According to HSE06 on r²SCAN geometries, InAs (space group F-43m) doped with 5.6×10²⁰ cm⁻³ Sb occupying 3.12% of the As sublattice (periodically repeated neutral impurity, at the pure host's r2SCAN+rVV10 lattice constants, SOC not included) (remark: not checked against measurements) has a number of free carriers per dopant atom in the host bands of 0.00, a calculated E_g (undoped host) of 0.381 eV and a calculated eigenvalue gap between occupied and empty bands of the doped system on the k-mesh used of 0.391 eV.
At the TASK on r²SCAN+rVV10 geometries level, 2H-WSe2 (P63/mmc) with F on 2.08% of the Se sites (6.7×10²⁰ cm⁻³) (bulk layered crystal, periodic array of neutral dopants, at the undoped r2SCAN+rVV10 lattice, site symmetry m, no spin-orbit coupling) (remark: not checked against measurements; another form is close in energy, and other methods may prefer it; one dopant per cell can't show mixed charge states) shows a number of free carriers per dopant atom in the host bands of 0.00.
At the HSE06 on r²SCAN+rVV10 geometries level, HfS2 (P-3m1) with As on 2.08% of the S sites (6.2×10²⁰ cm⁻³) (bulk layered crystal, periodic array of neutral dopants, at the undoped r2SCAN+rVV10 lattice, no spin-orbit coupling) (remark: not checked against measurements; one dopant per cell can't show mixed charge states) shows a number of free carriers per dopant atom in the host bands of 0.00.
At the TASK on r²SCAN geometries level, InP (F-43m) with F on 3.12% of the P sites (6.1×10²⁰ cm⁻³) (periodic array of neutral dopants, at the undoped r2SCAN+rVV10 lattice, site symmetry mm2, no spin-orbit coupling) (remark: not checked against measurements; another form is close in energy, and other methods may prefer it; one dopant per cell can't show mixed charge states) shows a number of free carriers per dopant atom in the host bands of 0.00.
At the HSE06 on r²SCAN+rVV10 geometries level, 2H-MoSe₂ (P63/mmc) containing 2.0×10²¹ cm⁻³ substitutional S_Se defects (6.25% of Se sites) (layered bulk, periodic dopants (q = 0), undoped r2SCAN+rVV10 cell, w/o SOC) (remark: not checked against measurements) shows a number of free carriers per dopant atom in the host bands of 0.00, a calculated E_g (undoped host) of 1.388 eV and a calculated eigenvalue gap between occupied and empty bands of the doped system on the k-mesh used of 1.384 eV.